First-principles data

SnSi3O6 (R3), ordering with R3 symmetry, 50% of pairs unlike / vdW-DF-cx / theoretical bandgap: 0.97 eV